Calculated properties

Compound & Symmetry & Theory & Calculated bandgap [eV] \\
\hline
tetragonal TaNbO5 & I41md & r2SCAN & 2.15 \\
orthorhombic CaMg7O8 & Fmmm & HSE06 & 6.18 \\
monoclinic MgZn2Mo2O9 & P21/m & HSE06 & 5.03 \\
TiB2O5 & P21/c & HSE06 & 3.82 \\
Zn2Ti3O8 & P-1 & r2SCAN & 2.76 \\
trigonal Li4Mg2GeSe2 & P-3m1 & r²SCANh & 1.17 \\
monoclinic LiCuMgSiS4 & Pc & r²SCANh & 3.67 \\
orthorhombic VMnSn2Sb2 & F222 & HSE06 & 0.00 \\
LiAg7Hg3Sn4TcTe8Se8 & P1 & HSE06 & 0.54 \\
orthorhombic LaHfNbO6 & Pna21 & HSE06 & 5.25 \\
trigonal ordered Mg0.5Cd1.5Sb4SiBr8 & P3m1 & DD-r²SCANH with spin-orbit coupling & 1.66 \\
tetragonal Zn8Be8Ge15WN32 & P-4 & B3LYP & 1.21 \\
rhombohedral ordered WSe1.5S0.5 & R3m & HSE06 & 1.70 \\
monoclinic Cu2ThTi2O7 & C2/m & HSE06 & 2.03 \\
triclinic BaSrC3 & P-1 & HSE06 & 1.12 \\
triclinic Gd8Si4O19 & P1 & HSE06 & 4.20 \\